{"formula": "Cl elimination from adsorbed CoCl₂ to adsorbed CoCl on Si-terminated CoSi₂(111) already carrying 9.0 Cl/nm²", "case": "1.12 nm² cell", "xc": "r2SCAN+rVV10//rev-vdW-DF2", "remark": "this method puts whole depositions too far uphill; the surface itself rearranges; the layer rearranges into a higher form than its reference, and a lower one may exist; an adsorbed state may be short-lived; may include a further rebuilding of the surface", "ΔE_rxn (species adsorbed separately) [eV]": -0.37}
{"formula": "adsorbate-free Ir (111) facet", "case": "intact adsorbed WOCl4, coverage 0.98 per nm²", "xc": "r2SCAN on r2SCAN+rVV10 geometries", "remark": "partly dissociated, with a bond stretched by over 18%; at best metastable, as a reacted form is lower", "work function of the adsorbate-covered surface [eV]": 5.71}